{"formula": "Co(iPr-amd)2 adsorbed on Co/Si-terminated CoSi(100) precovered with 0.6 iPr-amd per nm²", "case": "1.56 nm² cell, iPr-amd: N,N'-diisopropylacetamidinate", "xc": "rev-vdW-DF2", "remark": "an adsorbed state may be short-lived", "minimum bond length from adsorbed-species cobalt to surface silicon [Å]": 2.27, "shortest adsorbate-surface Co-Co bond length [Å]": 2.64, "minimum bond length from adsorbed-species nitrogen to surface cobalt [Å]": 1.99, "maximum C–C bond distance in the adsorbate [Å]": 1.54, "longest cobalt-nitrogen bond length in the adsorbate [Å]": 2.06, "longest carbon-nitrogen bond length in the adsorbate [Å]": 1.51}